## AlB5N6 (R32)
PBE+D3(BJ) results
mean atomic volume: 9.5 Å^3/atom

## InGaSbBi (R3m)
PBEsol results
mean atomic volume: 33.3 Å^3/atom

## AlIn2ScO6 (R3), -1% uniaxial strain along [0001]
PBE results
mean atomic volume: 11.6 Å^3/atom

## WNb3S7Se (P3m1), at 6 GPa
PBE+D3(BJ) results
calculated energy band gap: 0.00 eV

## Sn2ZnGeO4 (Cm)
GW (G0W0 from PBEsol) results
calculated energy band gap: 1.82 eV

## TiZrPb2O6 (P4mm), -3% biaxial strain in the (001) plane, other dimensions held
AM05 results
remark: doubtful
effective mass of electrons: 0.76 m₀

## In2Mn3Re3C2 (Pmmm)
PBE results
remark: not the ground state
density of states within about 0.2 eV of the Fermi energy: 0.773 states/eV per atom
DOS spin polarization near E_F: -3.52 %
max. atomic spin moment m_s: 2.735 μB

## AlInSc2O6 (P-6m2), on the lattice of Sc2GaAlO6
LDA results
calculated energy band gap: 2.85 eV

## Hf2ZrTiSi4 (Pm)
rev-vdW-DF2 results
density of states within about 0.2 eV of the Fermi energy: 0.261 states/eV per atom

## SbSe3 (P4/mmm)
r²SCAN results
calculated energy band gap: 0.00 eV

## AlCuPt2 (P4/mmm), -1.5% uniaxial strain along [110]
PBE results
density of states within about 0.2 eV of the Fermi energy: 0.202 states/eV per atom
mean Fermi speed: 5.385 10⁵ m/s
strain energy: 2.197 meV per atom
uniaxial normal stress (compression negative): -3.834 GPa

## KH2PO3S (Cm), +0.5% biaxial strain in the (010) plane
LDA results
remark: doubtful
harmonic mean of the directional hole effective masses: 7.178 m₀